DFT results

When a single Ag adatom at an A step (with a square microfacet) of Hf(0001) is calculated with transition-state theory on PBEsol (remark: the same calculation in r2SCAN+rVV10 missed its lab check on barriers; only a scale, as the barrier is under 3 kT), the intralayer hop rate per path on the terrace, 250 °C is 7.1e+10 s⁻¹ and the intralayer hop rate per path on the terrace, 400 °C is 1.4e+11 s⁻¹.